{"formula": "LiCaGe2", "sg": "No. 62", "case": "crystal structure from r2SCAN, cell edges b, a, c in order of increasing length", "xc": "r2SCAN + SOC + Boltzmann transport with a constant mean free path", "remark": "the same calculation in r2SCAN missed its lab check; so anisotropic that a polycrystal's value can lie far from the mean", "ordinary low-field Hall coefficient RH for B ∥ a at 295 K (negative for electrons) [×10⁻¹⁰ m³/C]": 4.63, "low-field Hall coefficient R0 for H ∥ b at T = 295 K [×10⁻¹⁰ m³/C]": 10.6, "normal Hall coefficient at 295 K in a weak magnetic field parallel to c (negative for n-type conduction) [×10⁻¹⁰ m³/C]": 6.84, "ordinary RH at 295 K (low-field limit, directional average, negative if electron-like) [×10⁻¹⁰ m³/C]": 7.36}
{"formula": "heazlewoodite (nickel subsulfide)", "case": "after r2SCAN structural relaxation", "xc": "r2SCAN + Boltzmann transport with a constant relaxation time", "remark": "this method missed its lab check on Hall coefficients for a constant mean free path", "ordinary low-field Hall coefficient RH for B ∥ a at 295 K (negative for electrons) [×10⁻¹⁰ m³/C]": -0.824, "normal Hall coefficient at 295 K in a weak magnetic field parallel to c (negative for n-type conduction) [×10⁻¹⁰ m³/C]": -1.39, "ordinary RH at 295 K (low-field limit, directional average, negative if electron-like) [×10⁻¹⁰ m³/C]": -1.01}
{"formula": "LuZn12", "sg": "No. 139", "case": "after r2SCAN structural relaxation", "xc": "LAK + Boltzmann transport with a constant mean free path", "remark": "the same calculation in r2SCAN missed its lab check; the mean Hall coefficient's sign depends on the scattering that is assumed", "ordinary low-field Hall coefficient RH for B ∥ a at 295 K (negative for electrons) [×10⁻¹⁰ m³/C]": -0.864, "normal Hall coefficient at 295 K in a weak magnetic field parallel to c (negative for n-type conduction) [×10⁻¹⁰ m³/C]": 4.24, "ordinary RH at 295 K (low-field limit, directional average, negative if electron-like) [×10⁻¹⁰ m³/C]": 0.836}
{"formula": "Pt2Mo-type VNi2", "case": "c > b > a", "xc": "RPBE + Boltzmann transport with electron-phonon scattering", "remark": "the same calculation in r2SCAN missed its lab check on Hall coefficients for a constant mean free path; so anisotropic that a polycrystal's value can lie far from the mean", "ordinary low-field Hall coefficient RH for B ∥ a at 295 K (negative for electrons) [×10⁻¹⁰ m³/C]": 1.54, "low-field Hall coefficient R0 for H ∥ b at T = 295 K [×10⁻¹⁰ m³/C]": 0.586, "normal Hall coefficient at 295 K in a weak magnetic field parallel to c (negative for n-type conduction) [×10⁻¹⁰ m³/C]": 1.72, "ordinary RH at 295 K (low-field limit, directional average, negative if electron-like) [×10⁻¹⁰ m³/C]": 1.28, "phonon-limited Hall mobility at 295 K from direction-averaged transport coefficients [cm²/(V s)]": 7.7}
{"formula": "CaTl3", "sg": "No. 221", "case": "after r2SCAN structural relaxation", "xc": "r2SCAN + Boltzmann transport with a constant relaxation time", "remark": "this method missed its lab check on Hall coefficients for a constant mean free path", "low-field Hall coefficient R0 at T = 295 K [×10⁻¹⁰ m³/C]": -1.18}
{"formula": "β-tungsten monoboride", "case": "DFT-r2SCAN optimised structure, c0 < a0 < b0", "xc": "LAK + Boltzmann transport with a constant relaxation time", "remark": "the same calculation in r2SCAN missed its lab check on Hall coefficients for a constant mean free path", "ordinary low-field Hall coefficient RH for B ∥ a at 295 K (negative for electrons) [×10⁻¹⁰ m³/C]": -0.832, "low-field Hall coefficient R0 for H ∥ b at T = 295 K [×10⁻¹⁰ m³/C]": -0.861, "normal Hall coefficient at 295 K in a weak magnetic field parallel to c (negative for n-type conduction) [×10⁻¹⁰ m³/C]": -2.04, "ordinary RH at 295 K (low-field limit, directional average, negative if electron-like) [×10⁻¹⁰ m³/C]": -1.25}
{"formula": "NiPd2Te2", "sg": "No. 72", "case": "DFT-r2SCAN optimised structure, c0 < a0 < b0", "xc": "r2SCAN + SOC + Boltzmann transport with a constant relaxation time", "remark": "the same calculation in r2SCAN missed its lab check on Hall coefficients for a constant mean free path; the mean Hall coefficient's sign depends on the scattering that is assumed", "ordinary low-field Hall coefficient RH for B ∥ a at 295 K (negative for electrons) [×10⁻¹⁰ m³/C]": 7.27, "low-field Hall coefficient R0 for H ∥ b at T = 295 K [×10⁻¹⁰ m³/C]": -3.41, "normal Hall coefficient at 295 K in a weak magnetic field parallel to c (negative for n-type conduction) [×10⁻¹⁰ m³/C]": 0.246, "ordinary RH at 295 K (low-field limit, directional average, negative if electron-like) [×10⁻¹⁰ m³/C]": 1.37}
{"formula": "Li7Ge2", "sg": "Cmmm", "case": "r2SCAN structure, axes c < a < b", "xc": "PBEsol + Boltzmann transport with a constant mean free path", "remark": "the same calculation in r2SCAN missed its lab check; so anisotropic that a polycrystal's value can lie far from the mean", "ordinary low-field Hall coefficient RH for B ∥ a at 295 K (negative for electrons) [×10⁻¹⁰ m³/C]": -8.96, "low-field Hall coefficient R0 for H ∥ b at T = 295 K [×10⁻¹⁰ m³/C]": -9.57, "normal Hall coefficient at 295 K in a weak magnetic field parallel to c (negative for n-type conduction) [×10⁻¹⁰ m³/C]": 4.74, "ordinary RH at 295 K (low-field limit, directional average, negative if electron-like) [×10⁻¹⁰ m³/C]": -4.60}